Calculated properties

PBE0-D3(BJ) run on gaseous cyclo[CH2CH2CH2CH2CH2CH2CH2CH2] finished: minimum C-H distance = 1.090 Å, longest carbon-hydrogen bond length = 1.10 Å, shortest C-C distance = 1.520 Å, d_max(C-C) = 1.53 Å
ωB97X-D3(BJ) run on gaseous NsBu2⁺, singlet, rearranged, cation of: di-sec-butylaminyl radical finished: shortest C–H interatomic distance = 1.097 Å, shortest C-C distance = 1.495 Å, shortest C–N interatomic distance = 1.287 Å
PBE0-D3(BJ) run on gaseous CH3CHO finished: minimum C-H distance = 1.090 Å, longest carbon-hydrogen bond length = 1.11 Å, C-C distance = 1.49 Å, d(C-O) = 1.20 Å
ωB97X-D3(BJ) run on gaseous CF3OCH3⁻, doublet, in loosely held pieces, anion of: methyl trifluoromethyl ether finished: shortest C–H interatomic distance = 1.083 Å, shortest C–O interatomic distance = 1.223 Å, shortest C–F interatomic distance = 1.422 Å